Calculated properties

Task: estimate the hybrid DFT (HSE06) result for valence-band holes in cubic Rb<sub>2</sub>LiDyBr<sub>6</sub> (#225).
Answer: S at carrier concentration 1e+18 cm⁻³ and T = 600 K 764 μV/K, S at carrier concentration 1e+19 cm⁻³ and T = 600 K 566 μV/K, S at carrier concentration 1e+20 cm⁻³ and T = 600 K 368 μV/K and S at carrier concentration 1e+21 cm⁻³ and T = 600 K 171 μV/K